## alpha-quartz SiO2 (P3221), S on O's site next to interstitial Na, charge 0, spin 1/2, about C1 symmetry, nucleus: Na with 5 O at 2.17 to 2.59 Å and 1 S at 2.69 Å, part of the defect, 2.85 Å from the atom with the most spin
DFT-HSE06 results
remark: the isotropic part lacks core polarization
principal ²³Na hyperfine value (smallest in size): 3.90 MHz
principal ²³Na hyperfine value (middle in size): 3.96 MHz
principal ²³Na hyperfine value (largest in size): 5.07 MHz